With r²SCAN, we obtain for WNbVCrC3 (space group Pm, monoclinic) an atomic volume of 10.6 Å3/atom. With r2SCAN+SOC, we obtain for MgHg2Se3 (space group Imm2) an electron band mass of 0.06 mₑ. Calculations on Zr3SnO8 (space group Immm, orthorhombic) with HSE yield an avg. distance from Zr to its 6 NNs of 2.099 angstrom. Calculations on Cu substituting for Ni in TaNi3 (space group Pm-3n) (1 in 24) with rev-vdW-DF2 yield a N(E) within ~0.4 eV of EF of 0.809 states/eV per atom. With HSE, we obtain for a neutral Pt-on-Al antisite in HfPtAl (space group P31m) (27-atom cell) a N(E) within ~0.4 eV of EF of 0.372 states/eV per atom. With r²SCAN, we obtain for BaSI(010) (space group C2/m, monoclinic) (12.7 Å film) a calculated energy band gap of 1.84 eV. Calculations on V substituting for Co in D019 WCo3 (space group P63/mmc) (1 in 18) with GGA-PBEsol yield an energy of substitution of 0.79 eV. With HSE, we obtain for Cl_F in SrY2F8 (space group P4/mmm, tetragonal) (1 in 24) a calculated maximum gap around the Fermi energy of 7.514 eV and a calculated HOMO-LUMO energy gap ΔEHL of 7.514 eV. Calculations on Ga_Si (site 3 of 4) in Pt3Ni3Ge2Si4 (space group Pmm2, orthorhombic) (1 in 16) with optB88-vdW (remark: doubtful: it includes the strain energy of another functional's geometry) yield an energy of substitution of -0.46 eV. With rVV10, we obtain for FePd2O6 (space group P-31m, trigonal) a largest single-site spin moment (m_max) of 1.653 μ_B. With r²SCAN, we obtain for Ti3Mo5(010) (space group C2/m, monoclinic) (6.7 Å film) a calculated energy band gap of 0.00 eV. Calculations on Fe5O8(100) (space group C2/m, monoclinic) (4.8 Å film) with MACE-MPA-0 (machine-learned potential) yield a specific surface energy of 0.76 J m⁻².